Calculated properties

* 0.25 ML O(hcp)/Ru(0001)-(2×2), surface Ru atom (bonded to H and 9 Ru; 1.2 Å below the adsorbate-free surface's top heavy atom; one of 2 alike) beside intact adsorbed Hf(NEtMe)4, coverage 0.57 per nm²: r2SCAN ΔSCF on r2SCAN+rVV10 geometries (remark: its lab check passed, but had no case like this) binding energy of the Ru 3d5/2 photoemission line (zero at the Fermi level, calibrated using one measured line) 279.54 eV, Ru 3d5/2 BE shift from the substrate signal -0.46 eV, Ru 3d5/2 XPS shift due to initial-state effects, measured from the substrate's own peak -0.42 eV, screening component of the substrate-referenced ruthenium 3d5/2 binding-energy shift -0.04 eV